DFT results

Q: What does DFT (r2SCAN) give for BiCdSc in P4/nmm?
A: The cell length a is 4.797 Å, the cell length c is 6.914 Å, the density is 7.646 g cm⁻³, the average distance from each atom to its closest neighbor is 3.010 Å and the Sc–neighbour distance averaged over the 12 closest atoms is 3.199 Å.

Task: estimate the HSE06+D3 result for S7SeSn2Zr2 in Pm.
Answer: average electron effective mass 0.43 m0

Q: What does PET-OMat-S (machine-learned potential) give for F5K2MoO in I4mm?
A: The volume per atom is 18 Å³ per atom.

Task: estimate the PET-OMAD-S (machine-learned potential) result for BaGe2Rh3 in P6/mmm.
Answer: stiffness matrix element C44 74.80 GPa, Hill-averaged Poisson ratio 0.286, polycrystalline longitudinal sound velocity 4.909 km s⁻¹, shear sound speed (polycrystalline) 2.686 km s⁻¹ and θ_D^el 341.0 K

Q: What does r2SCAN+SOC give for a La atom occupying an Y lattice site (La_Y) in CaIn6Y in P4/mmm (substitution level 1/4)?
A: The average DOS within approximately ±0.4 eV of the Fermi level is 0.449 states/eV per atom.

Task: estimate the DFT (LDA) result for the (010) surface plane of In2Sc3Se6 in C2/m (film 17.3 angstroms in thickness).
Answer: calculated band-gap energy 0.0 eV

Task: estimate the hybrid DFT (HSE06) result for the (010) surface plane of MoN2Zr in Pnma (film 4.5 angstroms in thickness).
Answer: calculated band-gap energy 0.0 eV

Task: estimate the r2SCANh result for InGa3Al2Sb6 in C2.
Answer: calculated maximum bandgap in the neighbourhood of the Fermi energy 1.152 eV and calculated occupied-unoccupied gap 1.152 eV

Q: What does vdW-DF-cx give for the (100) surface of Ca3Ag2 in P4/mbm (4.0 Å film) (remark: doubtful: it includes the strain energy of another functional's geometry)?
A: The specific surface energy is 0.8 J/m².

Q: What does DFT (LDA) give for Ag8In3 in C2/m?
A: The average DOS within approximately ±0.4 eV of the Fermi level is 0.276 states/eV per atom.

Task: estimate the MGGAC result for the (0001) surface of MgSnP in R-3m (9.1 Å film).
Answer: VBM depth below vacuum 3.6 eV

Task: estimate the hybrid DFT (HSE06) result for Ag2CuSb3Sn3 in R3.
Answer: average DOS within approximately ±0.4 eV of the Fermi level 0.382 states/eV per atom

Q: What does r2SCAN+SOC give for S2Sc6SeTe3 in C2/m (remark: doubtful: it includes the strain energy of another functional's geometry)?
A: The E_f is -1.7 eV atom⁻¹.

Task: estimate the DFT-PBEsol result for a (010)-oriented film of GaNaO2 (around 7 angstroms thick, outermost sodium swapped out for copper).
Answer: calculated lowest direct bandgap 1.534 eV

Task: estimate the DFT-PBEsol result for a vanadium atom occupying a U lattice site in Cs2O4U in I4/mmm (substitution level 1/5).
Answer: ΔE_sub 5.2 eV

Q: What does hybrid DFT (HSE06) give for the (11-20) surface plane of GeS2Sc3 in P-3m1 (film 5.6 angstroms in thickness)?
A: The calculated band-gap energy is 0.0 eV.

Q: What does DFT-PBEsol give for CoRu3V4 in P4/mmm?
A: The E_f is -0.2 eV atom⁻¹.

Task: estimate the DFT-PBEsol result for the (110) surface plane of Hf2RhZn in P4/mmm (film 4.6 angstroms in thickness).
Answer: electron work function 4.3 eV

Task: estimate the HSEsol result for InOY3 in P6_3/mmc.
Answer: average DOS within approximately ±0.4 eV of the Fermi level 0.734 states/eV per atom, G_VRH 52.53 GPa, polycrystalline Young's modulus (Hill) 128.9 GPa, stiffness matrix element C11 152.6 GPa, stiffness matrix element C12 45.55 GPa and stiffness matrix element C13 38.09 GPa

Task: estimate the PET-OMat-S (machine-learned potential) result for Al4Co2Ni3Ti in P4mm.
Answer: compression modulus 163 GPa

Q: What does HSE12s give for the (10-10) surface plane of Co5Fe in P-3m1 (film 10.2 angstroms in thickness) (remark: doubtful: the cells may differ in a second way, such as a distortion that only some of them made, so their differences needn't come from the stated change)?
A: The electron work function is 4.3 eV.

Q: What does DFT (r2SCAN) give for O5PRu2 in I4_1/amd?
A: The volume per atom is 11 Å³ per atom.

Task: estimate the hybrid DFT (HSE06) result for Al2CaMg2N4 in Cm.
Answer: cell length a 11.28 Å, unit-cell parameter b 3.261 Å, cell length c 8.019 Å, density 3.075 g cm⁻³, average distance from each atom to its closest neighbor 1.992 Å and Ca–neighbour distance averaged over the 6 closest atoms 2.603 Å

Task: estimate the DFT (r2SCAN) result for a Mo atom occupying a Zn lattice site (Mo_Zn) in chalcopyrite-type P2SnZn (substitution level 1/8).
Answer: ΔE_sub 1.9 eV

Task: estimate the hybrid DFT (HSE06) result for the (010) surface plane of Cl4Cu2KTl in I222 (film 18.4 angstroms in thickness).
Answer: CBM depth below vacuum 2.7 eV

Q: What does DFT (r2SCAN) give for a Ca atom occupying a Sr lattice site (Ca_Sr) in Al6Au3Sr2 in P31m (substitution level 1/6)?
A: The cell length a is 7.954 Å, the cell length c is 4.245 Å, the mean distance between the dopant and its 15 nearest neighbours is 3.372 Å and the relative change in mean atomic volume is -0.944 %.

Q: What does BLYP give for In3LiNa2Nb3Rh3 in Imm2 (remark: doubtful)?
A: The average electron effective mass is 0.18 m0.

Task: estimate the DFT (r2SCAN) result for Ba2BiTaO6 in R-3.
Answer: cell length a 6.094 Å and cell length c 14.72 Å

Q: What does DFT (r2SCAN) give for MgZrZn2 in Fm-3m?
A: The volume per atom is 17 Å³ per atom.

Task: estimate the LAK result for Ru5Sn7 in I4mm (remark: doubtful: the average over energy may be far from the value at the Fermi level itself, and can even change the other way).
Answer: average DOS within approximately ±0.4 eV of the Fermi level 0.637 states/eV per atom

Q: What does DFT (LDA) give for the (100) surface plane of AsAuO4 in I-4 (film 6.0 angstroms in thickness)?
A: The calculated lowest direct bandgap is 1.710 eV.

Task: estimate the HSE06+D3 result for HfSSe9Sn4 in Cm.
Answer: mean interlayer d-spacing 6.354 Å